Calculated properties

With WC, we obtain for neutral Ti$_\text{Hf}$ in HfN$_{4}$Ti$_{4}$ (space group I4/m) (36-atom supercell) a density of states N(E) averaged over approximately E$_{F}$ ± 0.4 eV of 0.473 states/eV per atom.
Calculations on C$_\text{S}$ in S$_{4}$SnY$_{5}$ (space group I4/m) (1/12 substitution) with DFT (r2SCAN) yield a density of states N(E) averaged over approximately E$_{F}$ ± 0.4 eV of 0.319 states/eV per atom.
With hybrid DFT (HSE06), we obtain for Zr substituting for Al (site 1 of 2) in D022 NbAl3 (space group I4/mmm) (1 in 27) a density of states N(E) averaged over approximately E$_{F}$ ± 0.4 eV of 0.135 states/eV per atom.
With hybrid DFT (HSE06), we obtain for Cd substituting for Au in Ti2VAu (space group P4/mmm) (1 in 8) a density of states N(E) averaged over approximately E$_{F}$ ± 0.4 eV of 0.792 states/eV per atom.
Calculations on Bi substituting for Sn in SnGe11 (space group Cm) (1 in 4) with hybrid DFT (HSE06) yield a density of states N(E) averaged over approximately E$_{F}$ ± 0.4 eV of 0.133 states/eV per atom.
Calculations on Cr$_\text{V}$ (next to 4 Ti and 4 V) in IrTiV$_{2}$ (space group F$\bar{4}$3m) (1/16 substitution) with hybrid DFT (HSE06) yield a density of states N(E) averaged over approximately E$_{F}$ ± 0.4 eV of 0.630 states/eV per atom.
With DFT-PBEsol, we obtain for a neutral Mo vacancy in Be12Mo (space group I4/mmm) (52-atom cell) a density of states N(E) averaged over approximately E$_{F}$ ± 0.4 eV of 0.177 states/eV per atom.
With DFT (r2SCAN), we obtain for CdSn$_{2}$Te$_{3}$ (space group Fmmm) a density of states N(E) averaged over approximately E$_{F}$ ± 0.4 eV of 0.190 states/eV per atom.
With DFT-PBEsol, we obtain for RhV$_{8}$ (space group I4/mmm) a density of states N(E) averaged over approximately E$_{F}$ ± 0.4 eV of 1.124 states/eV per atom.
Calculations on Cd substituting for In in Hf4ZnInC2 (space group P-6m2) (1 in 4) with DFT (LDA) yield a density of states N(E) averaged over approximately E$_{F}$ ± 0.4 eV of 0.539 states/eV per atom.
With SG4, we obtain for Sn$_\text{Bi}$ in BiCuSr (space group P$\bar{6}$m2) (1/8 substitution) (remark: doubtful) a density of states N(E) averaged over approximately E$_{F}$ ± 0.4 eV of 0.334 states/eV per atom.
With r2SCAN+SOC, we obtain for Pb$_\text{In}$ (site 1 of 2) in In$_{6}$YZn (space group P4/mmm) (1/24 substitution) a density of states N(E) averaged over approximately E$_{F}$ ± 0.4 eV of 0.458 states/eV per atom.
Calculations on Ta$_\text{Zr}$ in Al$_{3}$FeZr$_{2}$ (space group R$\bar{3}$m) (1/8 substitution) with DFT-PBEsol yield a density of states N(E) averaged over approximately E$_{F}$ ± 0.4 eV of 0.927 states/eV per atom, a spin polarisation in the vicinity of the Fermi level of -8.06 %, a net magnetic moment of the simulation cell (spin only) of 6.521 μB and a maximum local spin moment of 1.784 μB.
Calculations on Ta$_\text{W}$ (next to 6 S) in S$_{7}$TeVW$_{3}$ (space group P1) (1/6 substitution) with HSEsol yield a density of states N(E) averaged over approximately E$_{F}$ ± 0.4 eV of 0.258 states/eV per atom.
Calculations on a neutral In vacancy (next to 6 Ca and 3 Zn) in CaZnIn (space group P31m) (27-atom cell) with DFT (r2SCAN) yield a density of states N(E) averaged over approximately E$_{F}$ ± 0.4 eV of 0.510 states/eV per atom.
Calculations on neutral Fe$_\text{i}$ in Fe$_{2}$Ge$_{7}$Y$_{3}$ (space group P2/m) (24-atom supercell) with hybrid DFT (HSE06) yield a density of states N(E) averaged over approximately E$_{F}$ ± 0.4 eV of 0.321 states/eV per atom, a spin polarisation in the vicinity of the Fermi level of -21.28 %, a net magnetic moment of the simulation cell (spin only) of 9.815 μB and a maximum local spin moment of 2.360 μB.